According to PBEsol, Zn-site Cd in tetragonal Co₂InIr₂Ti₂Zn [#115] (1 out of 4) has a DOS within ~0.4 eV of EF of 0.501 states/eV per atom, a degree of spin polarisation around EF of 34.04 %, a net spin magnetisation per cell of 4.29 Bohr magnetons and a maximum local spin moment of 0.648 Bohr magnetons.

According to PBEsol, a (110)-oriented surface of orthorhombic CaLa₃Pt₂ [#26] (film thickness 13.0 Å) has a mean distance to the closest neighbouring atom of 2.878 angstrom, a height difference between the highest and lowest nuclei in the film of 11.87 angstrom and a minimum interatomic distance of 2.815 angstrom.

According to r2SCAN, a neutral Sb vacancy in rhombohedral Mg₂O₆SbSc [#146] (40-atom cell, chemical potentials of the pure elements) has an energy of formation of 13.1 eV.

At the PET-OMat-S (machine-learned potential) level, a neutral vanadium vacancy (site 1 of 4) in trigonal Ta₃TiV₈ [#156] (36-atom cell, chemical potentials of the pure elements) shows an energy of formation of 2.5 eV.

According to BLYP, a (112̄0)-oriented surface of trigonal Pd₂Pt₃Zn₄ [#164] (film thickness 4.3 Å) (remark: doubtful: it includes the strain energy of another functional's geometry) has a surface energy of 1.0 J m-2.

At the r2SCAN level, Zr4MoGe3 [I4/mcm] shows a second-order elastic constant C33 of 272.2 GPa, a second-order elastic constant C44 of 51.09 GPa, a Poisson's ratio (Voigt–Reuss–Hill average) of 0.280, a longitudinal wave speed cL in a polycrystal of 5.718 km s⁻¹, a S-wave velocity of the polycrystalline material of 3.160 km s⁻¹ and a Debye temperature from elastic constants of 396.5 K.

According to HSE06, O-site H (site 3 of 4) in orthorhombic lanthanum orthotantalate (1 out of 16) has a theoretical largest gap near EF of 4.210 eV and a theoretical HOMO-LUMO gap of 0.000 eV.

At the PET-OMat-S (machine-learned potential) level, a (110)-oriented surface of tetragonal AlInN₄Sc₂ [#99] (film thickness 8.9 Å) shows a surface energy of 0.8 J m-2.

At the MACE-MPA-0 (machine-learned potential) level, tetragonal CrRh₈ [#139] shows a second-order elastic constant C44 of 177.8 GPa, a Poisson's ratio (Voigt–Reuss–Hill average) of 0.279, a longitudinal wave speed cL in a polycrystal of 6.394 km s⁻¹, a S-wave velocity of the polycrystalline material of 3.542 km s⁻¹ and a Debye temperature from elastic constants of 487.5 K.

According to PBEsol, Zn substituting for Mg (site 5 of 5) in Mg15Co [P-6m2] (1 in 45) has a degree of spin polarisation around EF of -24.77 % and a maximum local spin moment of 0.996 Bohr magnetons.

At the PBEsol level, Mo-site vanadium in monoclinic thallium(I) molybdate [#5] (1 out of 4) shows a net spin magnetisation per cell of 1 Bohr magnetons and a maximum local spin moment of 0.224 Bohr magnetons.

At the r2SCAN level, a neutral Pd vacancy (next to 2 Au, 8 Pd and 2 Pt) in tetragonal AuPd₆Pt [#123] (32-atom host supercell) shows a DOS within ~0.4 eV of EF of 1.471 states/eV per atom.

According to r2SCAN, Sb substituting for Ca (site 2 of 2) in two-layer pseudowollastonite (CaSiO3) [C2/c] (1 in 6) has an a-axis lattice constant of 11.56 angstrom, a cell parameter along the b axis of 7.038 angstrom, a c-axis length of 10.69 angstrom, an average distance from the dopant site to its 8 nearest neighbors of 2.774 angstrom and a relative variation of the volume per atom of 2.246 %.

According to r2SCAN, a (110)-oriented surface of cubic NiRhZn₂ [#225] (film thickness 4.1 Å) has a DOS within ~0.2 eV of EF of 0.925 states/eV per atom.

According to PBEsol, orthorhombic LaNi₃PdPt [#74] has a volume of 15 Å3/atom.

At the r²SCAN+rVV10 level, a neutral Fe antisite on the Ta site in trigonal Ba₃FeO₉Ta₂ [#164] (30-atom host supercell) shows a DOS within ~0.4 eV of EF of 0.032 states/eV per atom, a degree of spin polarisation around EF of -0.27 %, a net spin magnetisation per cell of 15 Bohr magnetons and a maximum local spin moment of 4.059 Bohr magnetons.